Calculated properties

MACE-MPA-0 (machine-learned potential) run on Ca2BiI (R-3m) finished: elastic constant C44 = 9.48 GPa, Poisson's ratio (Hill average) = 0.316, longitudinal speed of sound in a polycrystal = 2.810 km/s, transverse speed of sound in a polycrystal = 1.457 km/s, elastic Debye temperature = 145.3 K
r2SCAN meta-GGA run on Hf2NbNi4Ge4 (Immm) finished: volume = 14.4 Å³ per atom
r2SCAN meta-GGA run on AlAgS2 (Pna21) finished: energy of formation = -0.93 eV per atom
MS2 run on 1T-TiSe2 (P-3m1), +1.5% uniaxial strain along [1-100], other dimensions held finished: density of states within about 0.2 eV of the Fermi level = 0.204 states/eV per atom, mean Fermi velocity = 3.005 10⁵ m/s
HSE06+D3 run on TiHfS3Se (Cm), +3.6% shear strain between [001] and [010] finished: mean distance to the nearest neighbour = 2.456 Å, shortest distance from Ti to its first shell of neighbours = 2.425 Å, longest distance from Ti to its first shell of neighbours = 2.595 Å
HSE06 hybrid DFT run on GaNa4Cl5 (C2/m), +2% biaxial strain in the (001) plane, other dimensions held finished: mean distance to the nearest neighbour = 2.856 Å, shortest distance from Cl to its first shell of neighbours = 2.823 Å, longest distance from Cl to its first shell of neighbours = 3.043 Å
DFT (PBEsol) run on CdCu2GeSe4 (P1) finished: volume = 22.7 Å³ per atom
DFT (PBEsol) run on Sn3Ge3Se5Te (P4mm), +1.6% biaxial strain in the (001) plane finished: energy relative to the unstrained cell = 5.715 meV/atom, mean in-plane stress, positive in tension = 2.333 GPa
DFT-LDA run on PdIr3Sm2Si4 (P-4m2) finished: net moment = 1.13 μB per atom
DFT (PBEsol) run on BiMg6SbN (F-43m), +1% biaxial strain in the (001) plane finished: volume = 19.9 Å³ per atom
DFT (PBEsol) run on full-Heusler GaMnCo2, +2.4% biaxial strain in the (001) plane finished: net moment = 1.03 μB per atom [expt.: unstrained GaMnCo2 (cubic Heusler, Fm-3m): saturation moment per atom = 1.01 μB]
r2SCAN+rVV10 run on BF2 (P21/c) finished: median energy of the optical transitions = 14.17 eV
DFT-LDA run on Pt3SnTe8 (P-3m1) finished: density of states within about 0.4 eV of the Fermi level = 0.330 states/eV per atom
PET-MAD-S 1.6 (machine-learned potential) run on Sc2PSe (Pmmn), on the lattice of Sc2AsSe finished: shear modulus (Hill average) = 48.99 GPa, Young's modulus (Hill average) = 119.2 GPa, Poisson's ratio (Hill average) = 0.216, longitudinal speed of sound in a polycrystal = 5.782 km/s, transverse speed of sound in a polycrystal = 3.480 km/s, elastic Debye temperature = 418.6 K
optB88-vdW run on A15 CoV3, +2% biaxial strain in the (110) plane finished: density of states within about 0.2 eV of the Fermi level = 0.866 states/eV per atom
optB88-vdW run on ordered ScP0.5Sb0.5 (P63/mmc), on the lattice of Sc2PBi finished: density of states within about 0.2 eV of the Fermi level = 0.489 states/eV per atom